Simulation summary

| Crystal | Case | Functional | Remark | log10 of the site-normalized net reaction rate in s⁻¹ at 150 °C, with competing channels neglected | log10 of the site-normalized net reaction rate in s⁻¹ at 250 °C, with competing channels neglected | log10 of the site-normalized net reaction rate in s⁻¹ at 350 °C, with competing channels neglected |
|---|---|---|---|---|---|---|
| amorphous SiO2 with 4.1 OH/nm² | reaction O-H* + Hf(NMe2)4 → O-Hf(NMe2)3* + HNMe2 (Hf(NMe2)4 = tetrakis(dimethylamido)hafnium) at a full inhibitor layer of 1,2,4-triazole (bound by triazole + OH* → C2H2N3* + H2O; 3.4 per nm²), cell footprint 1.45 nm², gas pressure set to 10 Pa | transition-state theory on ωB97M-V//r2SCAN+rVV10 | not checked against measurements; a higher saddle may lie on the way; an unconfirmed saddle; one patch of a glass that a learned potential made; other bonds change too; the slab has a lower form; with estimated vibrations | -1.7 | -2.3 | -2.7 |